GaInSe3TeZn (P1) (ε_[100] = +1.2%, uniaxial) was studied in r2SCAN meta-GGA, where its directionally averaged hole effective mass (harmonic mean) equals 0.333 m_e, its strain energy equals 0.353 meV/atom and its axial stress under uniaxial loading (tensile positive) equals 0.398 GPa. HLa2LiO3 (Immm) was studied in DFT (PBEsol), where its directionally averaged hole effective mass (harmonic mean) equals 0.905 m_e. Within rev-vdW-DF2, WTe2 (tungsten ditelluride) (P-6m2) (under biaxial strain of -1% in the (0001) plane) is found to have a directionally averaged hole effective mass (harmonic mean) of 0.664 m_e, a strain energy of 2.480 meV/atom and an average in-plane stress (tensile positive) of -1.516 GPa. AlBN2 (P-4m2) (under biaxial strain of +3% in the (110) plane) was studied in DFT-LDA, where its directionally averaged hole effective mass (harmonic mean) equals 0.797 m_e, its strain energy equals 20.41 meV/atom and its average in-plane stress (tensile positive) equals 13.61 GPa.